First-principles data

Within r²SCAN, ordered CsRb<sub>1.5</sub>K<sub>0.5</sub>TaO<sub>4</sub> [R3] (remark: without LO-TO splitting) is found to have a highest optical phonon frequency at Γ of 841 cm^-1.
KHI<sub>2</sub> [P2<sub>1</sub>/c] was studied in r²SCANh (remark: without LO-TO splitting), where its highest optical phonon frequency at Γ equals 1515 cm^-1.
Within r²SCAN, TlYO<sub>3</sub> [Ibca] (remark: without LO-TO splitting) is found to have a highest optical phonon frequency at Γ of 576 cm^-1.
Within HSE06, Ba(N3)F [P63/mmc] (remark: without LO-TO splitting) is found to have a highest optical phonon frequency at Γ of 2281 cm^-1.
Rb2TaNbO6 [I4mm] was studied in r²SCAN (remark: without LO-TO splitting), where its highest optical phonon frequency at Γ equals 879 cm^-1.
Within r²SCANh, α-Mg<sub>2</sub>C<sub>3</sub> (remark: without LO-TO splitting) is found to have a highest optical phonon frequency at Γ of 1767 cm^-1.
Within PBE0, CsReO<sub>4</sub> [F-43m] (remark: without LO-TO splitting) is found to have a highest optical phonon frequency at Γ of 1033 cm^-1.
Within HSEsol, HgCdSeS [R3m] (remark: without LO-TO splitting) is found to have a highest optical phonon frequency at Γ of 261 cm^-1.